Calculated properties

## Ni3Ge2 (Pmma, #51)
DFT-r2SCAN results
CIE L*: 77
a*: 1
CIELAB b* (+ yellow, − blue): 11
colour coordinate C* (CIELAB): 11